Computed values

According to PBE, Mg4As2S (space group #187) (P-6m2 site ordering, fraction of unlike pairs = 50%) has a ΔEf of -0.56 eV per atom. At the PBEsol level, Ni2NBr (space group #187) shows a ΔEf of 0.42 eV per atom.